Hg$_{3}$ZnTe$_{4}$ [P$\bar{4}$m2, tetragonal] (+1.2% biaxial strain in the (001) plane) was studied in PET-OMAD-S (machine-learned potential) (remark: without LO-TO splitting), where its top zone-centre optical mode equals 168 cm⁻¹.